Calculated properties

| Formula | Symmetry | Case | Functional | Remark | Adsorption height of O relative to the highest film atom [Å] | Minimum distance between adsorbed O and its nearest Mo neighbor [Å] |
|---|---|---|---|---|---|---|
| MoP | P-6m2 | freestanding (11-20) thin film (t = 0.65 nm), slab of 4 atomic layers, ordered O adlayer (5.6 atoms/nm²) on the top surface | DFT (r2SCAN) | magnetic here, unlike the bulk, perhaps spuriously | 1.34 | 1.68 |